gaseous SiCpMe2, name: (cyclopentadienyl)dimethylsilicon / binary-encounter-Bethe (BEB) theory on G0W0 levels//ωB97X-D3(BJ) (remark: not checked against measurements) / electron-impact ionization rate coefficient (Maxwellian electrons, kT = 2 eV): 1.1e-15 m³/s / electron-impact ionization rate coefficient (Maxwellian electrons, kT = 3 eV): 6.8e-15 m³/s / electron-impact ionization rate coefficient (Maxwellian electrons, kT = 5 eV): 3.7e-14 m³/s / electron-impact ionization rate coefficient (Maxwellian electrons, kT = 10 eV): 1.7e-13 m³/s
gaseous [CuCl]2, name: copper monochloride dimer / binary-encounter-Bethe (BEB) theory on G0W0 levels//ωB97X-D3(BJ) (remark: not checked against measurements) / electron-impact ionization rate coefficient (Maxwellian electrons, kT = 2 eV): 3.5e-16 m³/s / electron-impact ionization rate coefficient (Maxwellian electrons, kT = 3 eV): 2.7e-15 m³/s / electron-impact ionization rate coefficient (Maxwellian electrons, kT = 5 eV): 1.7e-14 m³/s / electron-impact ionization rate coefficient (Maxwellian electrons, kT = 10 eV): 8.5e-14 m³/s
gaseous SiHF, name: fluorosilylene / binary-encounter-Bethe (BEB) theory on G0W0 levels//ωB97X-D3(BJ) (remark: not checked against measurements) / electron-impact ionization rate coefficient (Maxwellian electrons, kT = 2 eV): 1.8e-16 m³/s / electron-impact ionization rate coefficient (Maxwellian electrons, kT = 3 eV): 1.3e-15 m³/s / electron-impact ionization rate coefficient (Maxwellian electrons, kT = 5 eV): 7.4e-15 m³/s / electron-impact ionization rate coefficient (Maxwellian electrons, kT = 10 eV): 3.5e-14 m³/s
gaseous Co(CO)2(NO)(PH3), name: dicarbonyl(nitrosyl)(phosphine)cobalt / binary-encounter-Bethe (BEB) theory on Hartree-Fock orbitals with an ωB97M-V threshold (remark: not checked against measurements; its ionization threshold is unsure; spin-contaminated) / electron-impact ionization rate coefficient (Maxwellian electrons, kT = 2 eV): 5.3e-16 m³/s / electron-impact ionization rate coefficient (Maxwellian electrons, kT = 3 eV): 3e-15 m³/s / electron-impact ionization rate coefficient (Maxwellian electrons, kT = 5 eV): 1.6e-14 m³/s / electron-impact ionization rate coefficient (Maxwellian electrons, kT = 10 eV): 8.3e-14 m³/s
gaseous ScMe, name: methylscandium / binary-encounter-Bethe (BEB) theory on Hartree-Fock orbitals with an ωB97M-V threshold (remark: not checked against measurements; its ionization threshold is unsure; spin-contaminated) / electron-impact ionization rate coefficient (Maxwellian electrons, kT = 2 eV): 2.4e-15 m³/s / electron-impact ionization rate coefficient (Maxwellian electrons, kT = 3 eV): 9.2e-15 m³/s / electron-impact ionization rate coefficient (Maxwellian electrons, kT = 5 eV): 3.2e-14 m³/s
gaseous InOCl, name: chlorooxoindium / binary-encounter-Bethe (BEB) theory on G0W0 levels//ωB97X-D3(BJ) (remark: not checked against measurements) / electron-impact ionization rate coefficient (Maxwellian electrons, kT = 2 eV): 2.5e-16 m³/s / electron-impact ionization rate coefficient (Maxwellian electrons, kT = 3 eV): 2e-15 m³/s / electron-impact ionization rate coefficient (Maxwellian electrons, kT = 5 eV): 1.3e-14 m³/s / electron-impact ionization rate coefficient (Maxwellian electrons, kT = 10 eV): 6.5e-14 m³/s
gaseous ZrCl3(OCH2CF3), name: trichloro(2,2,2-trifluoroethoxo)zirconium / binary-encounter-Bethe (BEB) theory on G0W0 levels//ωB97X-D3(BJ) (remark: not checked against measurements) / electron-impact ionization rate coefficient (Maxwellian electrons, kT = 2 eV): 2.6e-16 m³/s / electron-impact ionization rate coefficient (Maxwellian electrons, kT = 3 eV): 2.9e-15 m³/s / electron-impact ionization rate coefficient (Maxwellian electrons, kT = 5 eV): 2.3e-14 m³/s / electron-impact ionization rate coefficient (Maxwellian electrons, kT = 10 eV): 1.4e-13 m³/s
gaseous CrO2Et2, name: diethyldioxochromium / binary-encounter-Bethe (BEB) theory on G0W0 levels//ωB97X-D3(BJ) (remark: not checked against measurements) / electron-impact ionization rate coefficient (Maxwellian electrons, kT = 2 eV): 2.9e-16 m³/s / electron-impact ionization rate coefficient (Maxwellian electrons, kT = 3 eV): 2.8e-15 m³/s / electron-impact ionization rate coefficient (Maxwellian electrons, kT = 5 eV): 2.1e-14 m³/s / electron-impact ionization rate coefficient (Maxwellian electrons, kT = 10 eV): 1.2e-13 m³/s
gaseous Ru(CO)3(NH3), name: amminetricarbonylruthenium / binary-encounter-Bethe (BEB) theory on G0W0 levels//ωB97X-D3(BJ) (remark: not checked against measurements) / electron-impact ionization rate coefficient (Maxwellian electrons, kT = 2 eV): 1.3e-15 m³/s / electron-impact ionization rate coefficient (Maxwellian electrons, kT = 3 eV): 7e-15 m³/s / electron-impact ionization rate coefficient (Maxwellian electrons, kT = 5 eV): 3.3e-14 m³/s / electron-impact ionization rate coefficient (Maxwellian electrons, kT = 10 eV): 1.5e-13 m³/s
gaseous B(OiPr)3, name: triisopropoxyborane / binary-encounter-Bethe (BEB) theory on G0W0 levels//ωB97X-D3(BJ) (remark: not checked against measurements) / electron-impact ionization rate coefficient (Maxwellian electrons, kT = 2 eV): 4.5e-16 m³/s / electron-impact ionization rate coefficient (Maxwellian electrons, kT = 3 eV): 4.6e-15 m³/s / electron-impact ionization rate coefficient (Maxwellian electrons, kT = 5 eV): 3.5e-14 m³/s / electron-impact ionization rate coefficient (Maxwellian electrons, kT = 10 eV): 2.1e-13 m³/s
gaseous ZnMe(hfac), name: (hexafluoroacetylacetonato)(methyl)zinc / binary-encounter-Bethe (BEB) theory on G0W0 levels//ωB97X-D3(BJ) (remark: not checked against measurements) / electron-impact ionization rate coefficient (Maxwellian electrons, kT = 2 eV): 2.3e-16 m³/s / electron-impact ionization rate coefficient (Maxwellian electrons, kT = 3 eV): 2.3e-15 m³/s / electron-impact ionization rate coefficient (Maxwellian electrons, kT = 5 eV): 1.8e-14 m³/s / electron-impact ionization rate coefficient (Maxwellian electrons, kT = 10 eV): 1.1e-13 m³/s
gaseous NiCp, name: (cyclopentadienyl)nickel / binary-encounter-Bethe (BEB) theory on G0W0 levels//ωB97X-D3(BJ) (remark: not checked against measurements) / electron-impact ionization rate coefficient (Maxwellian electrons, kT = 2 eV): 9.8e-16 m³/s / electron-impact ionization rate coefficient (Maxwellian electrons, kT = 3 eV): 5.4e-15 m³/s / electron-impact ionization rate coefficient (Maxwellian electrons, kT = 5 eV): 2.7e-14 m³/s / electron-impact ionization rate coefficient (Maxwellian electrons, kT = 10 eV): 1.2e-13 m³/s